DFT results

cuprite (red copper oxide) by the RPA on formation and cohesion (on PBE's orbitals) -> formation energy by the RPA -0.51 eV per atom, cohesive energy by the RPA 3.48 eV per atom; vs expt.: formation enthalpy = -169 kJ/mol (298 K), cohesive energy = 3.7721 eV per atom (0 K)
Ni2NbAl (space group Fm-3m) by the RPA on formation and cohesion (on PBEsol's orbitals) -> formation energy by the RPA -0.42 eV per atom